DFT results

| compound | system | method | remark | core-level I 3d5/2 binding-energy shift (relative to I bonded to Ti in gaseous titanium tetraiodide) [eV] | final-state (screening) part of the I 3d5/2 shift (relative to I bonded to Ti in gaseous titanium tetraiodide) [eV] |
|---|---|---|---|---|---|
| silicon (100) surface (2×1) whose dimers each carry one hydrogen atom and one OH group, with all the groups on the same side of the row | I atom (bonded to Ti; one of 4 alike) of intact adsorbed TiI4, coverage 0.85 per nm² | r2SCAN ΔSCF on r2SCAN+rVV10 geometries | not checked against measurements; the surface is metastable, as it has a lower form; less sure, as electrons probably drifted into a level that the hole pulls down | -2.03 | -1.22 |